DFT results

Calculations on MeSH adsorbed on amorphous Si3N4 with 4.3 NH2 and 4.3 NH per nm² (molecularly adsorbed at 0.86 per nm²) with r2SCAN+rVV10 (remark: one small patch, and a learned potential made the glass; the surface is metastable, as it has a lower form) yield a shortest hydrogen bond (S-H···N, from the adsorbate's H to the acceptor) of 1.99 Å, a largest change in S-H bond length on adsorption of 0.030 Å, a largest change in S-C bond length on adsorption of 0.003 Å and a largest change in C-H bond length on adsorption of 0.002 Å.
With r2SCAN+rVV10, we obtain for dichloro(tetramethylethylenediamine)cobalt adsorbed on α-cristobalite SiO2(101) with 4.9 single silanols per nm² (molecularly adsorbed at 0.61 per nm²) a shortest hydrogen bond (O-H···Cl, from the surface's H to the acceptor) of 2.10 Å, a largest change in Co-Cl bond length on adsorption of 0.098 Å, a largest change in Co-N bond length on adsorption of -0.026 Å and a largest change in C-N bond length on adsorption of 0.010 Å.
Calculations on EtOH adsorbed on TiN(111), with a full layer of O in the places of the next N, and H on one O in three (molecularly adsorbed at 1.08 per nm²) with r2SCAN+rVV10 (remark: an idealized termination) yield a shortest hydrogen bond (O-H···O, from the surface's H to the acceptor) of 1.63 Å, a largest change in O-H bond length on adsorption of 0.016 Å and a largest change in C-O bond length on adsorption of 0.013 Å.
Calculations on H2O adsorption on fluorinated rutile-phase GeO2(110) (5.6 F_t and 5.6 F_br per nm²) (molecularly adsorbed at 0.93 per nm²) with r2SCAN+rVV10 yield a shortest hydrogen bond (O-H···F, from the adsorbate's H to the acceptor) of 2.00 Å and a largest change in O-H bond length on adsorption of 0.004 Å.
With r2SCAN+rVV10, we obtain for pyrrole adsorbed on bare α-MoO3(010) (molecularly adsorbed at 0.77 per nm²) (remark: the gap nearly closes, so it's sensitive to the cell and method) a shortest hydrogen bond (N-H···O, from the adsorbate's H to the acceptor) of 2.09 Å and a largest change in C-C bond length on adsorption of 0.019 Å.
With r2SCAN+rVV10, we obtain for SiHCl3 adsorbed on Si(100)-(2×1), with one OH and one H on each dimer, and every OH on the same side of the row (coverage 0.85 per nm², intact) (remark: at best metastable, as a reacted form is lower in r2SCAN+rVV10) a shortest hydrogen bond (O-H···Cl, from the surface's H to the acceptor) of 2.41 Å, a largest change in Si-Cl bond length on adsorption of 0.018 Å and a largest change in Si-H bond length on adsorption of -0.003 Å.
Calculations on Mo(CO)6 adsorbed on the amorphous InGaZnO4 surface carrying 6.9 OH per square nanometre (molecularly adsorbed at 0.86 per nm²) with r2SCAN+rVV10 (remark: one small patch, and a learned potential made the glass; the surface is metastable, as it has a lower form) yield a shortest hydrogen bond (O-H···O, from the surface's H to the acceptor) of 2.21 Å and a largest change in Mo-C bond length on adsorption of 0.024 Å.
With r2SCAN+rVV10, we obtain for HF adsorbed on GaN(0001), with NH2 on three in four of the top Ga atoms and NH3 on the rest (coverage 0.95 per nm², intact) (remark: the slab has an unscreened polarization field; at best metastable, as a reacted form is lower in r2SCAN+rVV10) a shortest hydrogen bond (F-H···N, from the adsorbate's H to the acceptor) of 1.37 Å and a largest change in F-H bond length on adsorption of 0.142 Å.
Calculations on adsorbed H2O on a hydroxylated α-Al2O3(0001) slab with 5.1 terminal OH and 5.1 bridging OH per square nanometre (molecularly adsorbed at 0.73 per nm²) with r2SCAN+rVV10 yield a shortest hydrogen bond (O-H···O, from the surface's H to the acceptor) of 1.56 Å and a largest change in O-H bond length on adsorption of 0.023 Å.
Calculations on trimethyl(pyrrolidino)silane adsorbed on 4H-SiC(0001), with one OH on each top Si atom (molecularly adsorbed at 1.02 per nm²) with r2SCAN+rVV10 (remark: an idealized termination) yield a shortest hydrogen bond (O-H···N, from the surface's H to the acceptor) of 1.91 Å, a largest change in Si-N bond length on adsorption of 0.033 Å and a largest change in C-N bond length on adsorption of 0.030 Å.
Calculations on θ-TaN(0001) with a full layer of NH in the next N sites and adsorbed TiCl4 (molecularly adsorbed at 1.12 per nm²) with r2SCAN+rVV10 (remark: an idealized termination) yield a shortest hydrogen bond (N-H···Cl, from the surface's H to the acceptor) of 2.59 Å and a largest change in Ti-Cl bond length on adsorption of 0.066 Å.
Calculations on H2S adsorbed on AlN(10-10), with one F on each top Al and one H on each top N (coverage 1.08 per nm², intact) with r2SCAN+rVV10 yield a shortest hydrogen bond (N-H···S, from the surface's H to the acceptor) of 2.55 Å and a largest change in S-H bond length on adsorption of 0.003 Å.
Calculations on F2/rutile SnO2(110), hydroxylated (terminal OH: 4.7 nm⁻², bridging OH: 4.7 nm⁻²) (molecularly adsorbed at 0.78 per nm²) with r2SCAN+rVV10 (remark: at best metastable, as a reacted form is lower in r2SCAN+rVV10) yield a shortest hydrogen bond (O-H···F, from the surface's H to the acceptor) of 2.04 Å and a largest change in F-F bond length on adsorption of 0.098 Å.
Calculations on EtOH adsorbed on a free monolayer of h-BN (molecularly adsorbed at 0.74 per nm²) with r2SCAN+rVV10 yield a shortest hydrogen bond (O-H···N, from the adsorbate's H to the acceptor) of 2.38 Å.
With r2SCAN+rVV10, we obtain for MeOH adsorbed on Ge(100)-(2×1), with one OH and one H on each dimer, and every OH on the same side of the row (molecularly adsorbed at 0.78 per nm²) a shortest hydrogen bond (O-H···O, from the surface's H to the acceptor) of 1.72 Å, a largest change in O-H bond length on adsorption of 0.017 Å, a largest change in C-H bond length on adsorption of 0.003 Å and a largest change in C-O bond length on adsorption of 0.001 Å.
With r2SCAN+rVV10, we obtain for HF adsorbate on a hydroxylated Y2O3(111) surface (bixbyite structure) with a bridging OH coverage of 3.1 per nm² (molecularly adsorbed at 0.52 per nm²) (remark: at best metastable, as a reacted form is lower in r2SCAN+rVV10; a bond of the surface opens) a shortest hydrogen bond (F-H···O, from the adsorbate's H to the acceptor) of 1.44 Å and a largest change in F-H bond length on adsorption of 0.087 Å.
With r2SCAN+rVV10, we obtain for EtCOOH adsorbed on amorphous Si2N2O with 1.7 NH2, 3.4 OH and 3.4 NH per nm² (molecularly adsorbed at 0.85 per nm²) (remark: one small patch, and a learned potential made the glass; the surface is metastable, as it has a lower form) a shortest hydrogen bond (O-H···N, from the adsorbate's H to the acceptor) of 1.69 Å, a largest change in O-H bond length on adsorption of 0.052 Å and a largest change in C-O bond length on adsorption of -0.029 Å.